{"formula": "CH3OH adsorbate on Rh(111) precovered with ethylcyclopentadienyl at an areal density of 1.9 nm⁻²", "case": "1.57 nm² cell", "xc": "RPBE//rev-vdW-DF2", "remark": "the same calculation in rev-vdW-DF2 missed its lab check on clean surfaces; the clean surface's cell may differ in width; it binds differently on the clean surface", "change in adsorption energy relative to the clean surface (positive = weaker binding) [eV]": 0.05}
{"formula": "a bilayer of BiTeCl (Te-Bi-Cl from the bottom) in AbC AcB stacking", "case": "sites lettered from the bottom, anions in capitals", "xc": "r2SCAN+rVV10", "remark": "not checked against measurements", "VBM relative to the vacuum level above (at 0.28 of the way from Γ to K) [eV]": -7.105, "share of the VBM partial charge density in layer 1 from the bottom [%]": 3, "share of the VBM partial charge density in layer 2 from the bottom [%]": 97, "conduction band minimum at Γ relative to the top vacuum level [eV]": -5.897, "layer-resolved CBM weight (layer 1, numbered bottom to top) [%]": 95, "layer-resolved CBM weight (layer 2, numbered bottom to top) [%]": 5}
{"formula": "hydroxylated α-cristobalite SiO2(101) (single silanols, 4.9 OH/nm²)", "case": "reaction O-Sn(NMe2)2(OH)* + H2O → O-Sn(NMe2)(OH)2* + HNMe2 (co-reactant's ligand exchange; following O-H* + Sn(NMe2)4 → O-Sn(NMe2)3* + HNMe2 and then O-Sn(NMe2)3* + H2O → O-Sn(NMe2)2(OH)* + HNMe2; the grafted Sn is bonded to one O of the surface), 1.63 nm² cell", "xc": "r2SCAN+rVV10", "transition-state ν_imag (lower bound) [cm^-1]": 403}
{"formula": "ZrSiO4 (zirconium silicate)", "sg": "I41/amd", "case": "V_{O}-N_{O} pair, charge +3, atom: O with 1 N at 1.56 Å, 1 Si at 1.72 Å and 1 Zr at 2.18 Å, 1.6 Å from the defect", "xc": "PBEsol ΔSCF on r2SCAN geometries", "remark": "such values missed their lab check", "O 1s binding energy shift with respect to the pristine bulk [eV]": 2.91}